Simulation summary

Compound, Symmetry, System, Method, Intragrain lattice thermal conductivity along a for a grain size of 100 nm [W/(m K)], Lattice contribution to the thermal conductivity along b within one grain of size 100 nm [W/(m K)], "Single-grain lattice thermal conductivity κ_l (c axis, 100 nm grain) [W/(m K)]"
Sr2TeF2, I4/mmm, at 300 K, r2SCAN, 3.5, 3.5, 1.9
trigonal PrCrTeO6, "P-31c, No. 163", at 300 K, r2SCAN+U, 6.0, 6.0, 4.7
triclinic Al11O15N, "P1, No. 1", at 300 K, r2SCAN, 13, 14, 12
triclinic Ca3Mg2Fe(CO3)6, "P-1, No. 2", at 300 K, r2SCAN+U, 3.8, 3.4, 3.5
Nd2O2S, P-3m1, at 300 K, r2SCAN, 9.0, 9.0, 4.7
triclinic K2CdCr2O8·2H2O, "P-1, No. 2", at 300 K, r2SCAN, 1.3, 1.4, 1.2
tetragonal SrLaCrO4, "I4mm, No. 107", at 600 K, r2SCAN+U, 2.5, 2.5, 2.3
Lu2GeO5, P21/c, at 600 K, r2SCAN, 1.3, 1.8, 1.5
orthorhombic Ca2HfO4, "Pbca, No. 61", at 300 K, r2SCAN, 4.0, 3.8, 3.2
InSbO4, Cmmm, at 600 K, r2SCAN, 11, 5.7, 14
orthorhombic Mg2ZnO3, "Cmc21, No. 36", at 600 K, r2SCAN, 7.1, 7.4, 12
rhombohedral PdGeF6, "R-3, No. 148", at 300 K, r2SCAN, 4.4, 4.4, 5.7
Ca5Si2O8(SO4), Pnma, at 300 K, r2SCAN, 1.2, 1.1, 1.2
MnVSbO6, Pbcn, at 300 K, r2SCAN+U, 5.4, 2.4, 7.5
hexagonal Na2ReO3, "P63/mcm, No. 193", at 300 K, r2SCAN, 2.4, 2.4, 2.0
orthorhombic TlF3, "Pnma, No. 62", at 300 K, r2SCAN, 2.5, 1.8, 1.8